PBEsol ΔSCF on r2SCAN+rVV10 geometries gives a surface Ru atom (bonded to 9 Ru, and to Hf of the adsorbate; 1.2 Å below the adsorbate-free surface's top heavy atom) beside the adsorbed product of the step HfCl4 → HfCl3* + Cl* on Ru(0001) with a quarter monolayer of atomic oxygen adsorbed at hcp hollows in a (2×2) arrangement (coverage 0.99 per nm²) (remark: its lab check passed, but had no case like this; the product may have lower forms) a Ru 3d5/2 core-level binding energy (CLBE, Fermi-level reference, aligned to one measured peak) of 279.52 eV and a Ru 3d5/2 BE shift from the substrate signal of -0.47 eV.
r2SCAN ΔSCF on r2SCAN+rVV10 geometries predicts that a surface Ru atom (bonded to 6 Al and 4 Ru, and to C of the adsorbate; level with the adsorbate-free surface's top heavy atom) beside reacted hexafluorobutadiene (split into 3 × F (on Al and Ru) and C4F3 (on Al and Ru)) on bare (110) face of RuAl (coverage 1.00 per nm²) (remark: its lab check passed, but had no case like this; its calibration, in a metal, may not carry over; other products may be lower) has a Ru 3d5/2 core-level binding energy (CLBE, Fermi-level reference, aligned to one measured peak) of 279.20 eV.